{"formula": "ZrHfSi2O8", "sg": "I-4m2, no. 119", "xc": "PBEsol", "remark": "doubtful", "hole eff. mass (directional harmonic avg.) [m₀]": 2.183}
{"formula": "AlSc2B5N8", "sg": "Cm, no. 8", "xc": "r2SCAN", "hole eff. mass (directional harmonic avg.) [m₀]": 1.421}
{"formula": "GeSb2SeTe3", "sg": "Cm, no. 8", "xc": "LDA", "remark": "doubtful: the gap is so narrow that the bands may be inverted", "hole eff. mass (directional harmonic avg.) [m₀]": 0.102}
{"formula": "BiSbSeTe2", "sg": "P21/m, no. 11", "case": "2D form, 1 monolayer", "xc": "PBE+D3", "remark": "doubtful", "hole eff. mass (directional harmonic avg.) [m₀]": 0.768}
{"formula": "TiZrBa2O6", "sg": "Amm2, no. 38", "xc": "PBEsol", "remark": "doubtful", "hole eff. mass (directional harmonic avg.) [m₀]": 1.282}
{"formula": "GaAl5As4Sb2", "sg": "P1, no. 1", "xc": "AM05", "hole eff. mass (directional harmonic avg.) [m₀]": 0.188, "Ga3As2Sb–Al3As2Sb mixing energy (Imm2 endmembers as reference) [meV atom⁻¹]": 3.712}
{"formula": "SnSi2Ge2", "sg": "Cm", "xc": "LDA", "remark": "doubtful: the gap is so narrow that the bands may be inverted", "hole eff. mass (directional harmonic avg.) [m₀]": 0.093}
{"formula": "Sn3PbO4", "sg": "Amm2, no. 38", "case": "2D form, 1 monolayer", "xc": "PBE+D3(BJ)", "hole eff. mass (directional harmonic avg.) [m₀]": 4.441}
{"formula": "Hf2ZrGeSi2N8", "sg": "C2", "xc": "AM05", "remark": "doubtful", "hole eff. mass (directional harmonic avg.) [m₀]": 1.370}
{"formula": "SnZnMg3SiO8", "sg": "R3m, no. 160", "xc": "PBEsol", "remark": "doubtful: two programs disagree under PBEsol", "hole eff. mass (directional harmonic avg.) [m₀]": 1.932}
{"formula": "Sn2CaSrO6", "sg": "Fm-3m, no. 225", "xc": "TASK", "remark": "doubtful", "hole eff. mass (directional harmonic avg.) [m₀]": 0.920}
{"formula": "Sn2KSiP3", "sg": "Pmc21, no. 26", "xc": "PBE", "hole eff. mass (directional harmonic avg.) [m₀]": 2.102, "KSn3P3–KSi3P3 mixing energy (Pnma endmembers as reference) [meV atom⁻¹]": 37.50}
{"formula": "In2YN3", "sg": "Cmcm, no. 63", "xc": "PBE", "hole eff. mass (directional harmonic avg.) [m₀]": 0.671}
{"formula": "Na2TaNbO6", "sg": "P4/m", "xc": "mBJ", "remark": "doubtful", "hole eff. mass (directional harmonic avg.) [m₀]": 1.880}
{"formula": "Ca3SnTa4O14", "sg": "R-3m", "xc": "LDA", "hole eff. mass (directional harmonic avg.) [m₀]": 2.497}
{"formula": "Tl2O", "sg": "R-3m", "xc": "LDA (VWN)", "remark": "doubtful", "hole eff. mass (directional harmonic avg.) [m₀]": 0.452}